First-principles data

hydroxylated (101) face of α-cristobalite SiO<sub>2</sub> with 4.9 OH nm⁻² present as single silanols, band of the O-H stretch of weakly hydrogen-bonded OH bonded to Si (one mode per cell) at the reacting site before the step O-SiMe3* + SiH2Cl2 → O-SiH2Cl* + SiMe3Cl (earlier: SiMe3(NMe2) binds at O-H and loses NMe2 as HNMe2), in-plane cell area of 1.6 nm² by DFT-PBEsol (remark: not checked against measurements) => IR intensity per cell from the dynamic dipole normal to the surface 16 km/mol